Crystal & Symmetry & Case & Method & Remark & Result \\
\hline
amorphous In-Ga-Zn oxide (In:Ga:Zn = 2:1:2) & - & O atom (bonded to 2 In and 2 Ga; 3.51 Å from the defect) at interstitial H (charge +1; as a hydroxyl; nearest metals In at 2.5 Å, Ga at 2.7 Å, In at 2.7 Å, In at 2.9 Å and Ga at 2.9 Å) & HSE06 on r2SCAN geometries & such values missed their lab check; a learned potential made the glass & quadrupole coupling C_Q of ¹⁷O -2.17 MHz \\
RP-type layered perovskite Sr$_5$Ti$_4$O$_{13}$ & - & (001) film at -2% biaxial strain, space group Ccce & r2SCAN+rVV10 & not checked against measurements & share of O in the valence band edge 0.96; share of Ti in the conduction band edge 0.95 \\
a-InGaZnO (In:Ga:Zn = 4:2:3) & - & In atom (neighbours O at 2.08, 2.08, 2.10, 2.14 and 2.22 Å; nearest metal Zn at 2.97 Å; 3.18 Å from the defect) at interstitial H (charge 0; as H on metal; nearest metals Zn at 1.7 Å, In at 2.4 Å, Zn at 3.0 Å, In at 3.2 Å and Zn at 3.2 Å) & LAK on r2SCAN geometries & a learned potential made the glass; the structure isn't a minimum in HSE06; the isotropic part lacks core polarization; this form is never the stable one in HSE06 & isotropic ¹¹⁵In hyperfine coupling -36.1 MHz; principal ¹¹⁵In hyperfine value (smallest in size) -35.3 MHz; principal ¹¹⁵In hyperfine value (middle in size) -36.1 MHz; principal ¹¹⁵In hyperfine value (largest in size) -36.9 MHz \\
bare Mo(110) & - & bis(diethylamino)silane adsorbed, 1.12 nm² cell & RPBE//r2SCAN+rVV10 & not checked against measurements; crowded by its periodic images & molecular adsorption energy (negative if bound) -1.11 eV \\
amorphous InGaZnO4 of low density (4.75 g/cm³) & - & Ga atom (bonded to 4 O; 3.85 Å from the defect) at interstitial H (charge -1; as a hydroxyl; nearest metals Zn at 2.5 Å, Zn at 2.5 Å, Zn at 3.2 Å, Ga at 3.6 Å and In at 3.6 Å) & r²SCAN & not checked against measurements; a learned potential made the glass; metals trap two of the electrons, and in HSE06 such forms are almost never as stable as charge +1; without the cell's charged background, about 0.2 eV higher per unit of positive charge; with the core hole its sign may differ & initial-state Ga 1s binding-energy shift (relative to its element's mean in the defect-free film) -0.21 eV; initial-state Ga 1s binding-energy shift (relative to the same atom without the defect) -0.19 eV \\
bare rutile SnO2(110) & - & top Sn atom (originally bonded to 5 O) carrying 2 tfac (the surface has 2 H on its O atoms; tfac = trifluoroacetylacetonate), 1.29 nm² cell & r2SCAN+rVV10 & a state may be metastable; crowded by its periodic images; sensitive to the slab's thickness & Bader charge of the Sn atom 2.62 e; total Bader charge of the ligands -1.43 e; outward displacement of the Sn atom 0.90 Å; length of the Sn atom's shortest bond to the surface 2.05 Å; number of the Sn atom's remaining bonds to the surface 4 \\
aqueous Si-N bond scission in Si(OH)F$_2$-NHSiH$_3$ (a cluster representing silicon nitride) by HF in the presence of H$_3$O⁺ & - & 3 more waters included explicitly, 1 mol dm⁻³ etchant with its components already associated, proceeds associatively & ωB97M-V/C-PCM//B3LYP-D4 & this method missed its lab check & Gibbs energy of the reactant complex relative to the separated reactants (25 °C) 32.8 kJ/mol; Gibbs energy of the first transition state relative to the separated reactants (Si-F forms and 2 H transfers, 25 °C) 54.5 kJ/mol; Gibbs energy of the first intermediate relative to the separated reactants (adduct, 25 °C) 31.2 kJ/mol; Gibbs energy of the second intermediate relative to the separated reactants (adduct, 25 °C) -20.0 kJ/mol; Gibbs energy of the product complex relative to the separated reactants (25 °C) -52.9 kJ/mol \\
α-cristobalite SiO2(101) with 4.9 single silanols per nm² & - & intact adsorbed ZrI4, coverage 0.61 per nm² & r2SCAN on r2SCAN+rVV10 geometries & - & shift of the vacuum level by the adsorbate (relative to the adsorbate-free surface) 0.38 eV \\
aqueous species Ge(HPO$_4$)(OH)$_4$²⁻ & - & trigonal bipyramidal, singlet, ligand bound by 1 phosphoryl O, protonated at phosphoryl O; ligand, in any protonation state: phosphate & ωB97M-V/SMD//B3LYP-D4 with 12 explicit outer waters & - & total intrinsic atomic orbital charge on the outer waters -0.53 e \\
4H-silicon carbide & P6$_3$mc & complex of Si-site B and an interstitial H atom (B$_{\mathrm{Si}}$–H$_{\mathrm{i}}$), 4H polytype, charge -1, spin 1/2, on the hexagonal site of Si, about C3v symmetry, nucleus: B with 3 C at 1.66 to 1.67 Å and 1 H at 1.71 Å, part of the defect and with the most spin & r2SCAN on HSE06 geometries & - & quadrupole coupling eQVzz/h of ¹¹B 1.48 MHz; net spin on the atom (in its Voronoi cell) 0.340 electrons \\
Al$_{0.5}$Ga$_{0.5}$N grown pseudomorphically on GaN(0001) & - & model's 8 N atoms bonded to three Ga and one Al in the Al0.5Ga0.5N in a stack & PBEsol on HSE06 geometries & atoms' shifts narrowly missed their lab check; one small model of the interface; the alloy is an ordered stand-in; includes this model's interface dipole & mean initial-state N 1s binding-energy shift (relative to the mean line inside the GaN) -0.10 eV; lowest initial-state N 1s binding-energy shift (relative to the mean line inside the GaN) -0.11 eV; highest initial-state N 1s binding-energy shift (relative to the mean line inside the GaN) -0.10 eV \\
surface-hydroxylated m-HfO$_2$($\bar{1}$11) (2.3 OH_t and 2.3 OH_br per nm²) & - & O atom (bonded to C, and to Hf of the surface; one of 2 alike) of intact adsorbed CO2, areal coverage of 0.76 per square nanometer & r2SCAN ΔSCF on r2SCAN+rVV10 geometries & its lab check passed, but had no case like this; at best metastable, as a reacted form is lower & core-level O 1s binding energy (from the vacuum level of the adsorbate-free surface, calibrated to one measured line) 537.00 eV; core-level O 1s binding-energy shift (relative to the substrate's own line) 1.80 eV; initial-state part of the O 1s shift (relative to the substrate's own line) 0.65 eV; final-state (screening) part of the O 1s shift (relative to the substrate's own line) 1.15 eV \\
otherwise H-covered Si(001)-2×1 & - & band of the symmetric Si-H stretch of SiH3 bonded to Si (one mode per cell) at the reacting site after the step Si2H6(g) → SiH3* + SiH3* (at the two atoms of one dimer (bare Si and bare Ge)), 2.4 nm² cell & r2SCAN+rVV10 & not checked against measurements; this method's intensities are noisy on Si and Ge, and weak ones by twofold or more; the product may have lower forms & infrared intensity (per cell, field normal to the surface) 12 km/mol \\
amorphous In-Ga-Zn oxide (In:Ga:Zn = 2:1:1) & - & Ga atom (bonded to 5 O; 3.88 Å from the defect) at an O vacancy holding two H (charge +2; as one H on metal and a hydroxyl; the missing O was bonded to 1 In, 1 Ga and 2 Zn; nearest metals In at 1.8 Å, Zn at 2.0 Å, Zn at 2.2 Å, Ga at 2.4 Å and Zn at 3.6 Å) & LAK on r2SCAN geometries & such values missed their lab check; a learned potential made the glass & quadrupole coupling C_Q of ⁷¹Ga 15.0 MHz \\
gas-phase negative ion formation via e⁻ + RhOBr$_2$ → RhOBr + Br⁻ & - & - & PBE0-D3(BJ)//ωB97X-D3(BJ) & not checked against measurements & thermochemical threshold energy at 0 K -0.81 eV \\
capacitor stack at 0 V (film: wurtzite GaN (0001), both electrodes: Ti-terminated TiB$_2$ (0001)) & - & 8 cation layers thick, AlB$_2$-type TiB$_2$ strained to match the film, single domain with abrupt interfaces, layers numbered along the polarization direction & r2SCAN+rVV10 & not checked against measurements; the electrode is strained by up to 5.2% & out-of-plane polar cation-anion offset in cation plane 1 0.63 Å; out-of-plane polar cation-anion offset in cation plane 2 0.65 Å; out-of-plane polar cation-anion offset in cation plane 3 0.65 Å; out-of-plane polar cation-anion offset in cation plane 4 0.65 Å; out-of-plane polar cation-anion offset in cation plane 5 0.65 Å; out-of-plane polar cation-anion offset in cation plane 6 0.65 Å \\